DFT results

## tetragonal potassium copper bromide (K4Cu3Br10) (I4/mmm)
r2SCAN meta-GGA results
MFA critical temperature T_c: 30 K
θ_CW: 7.1 K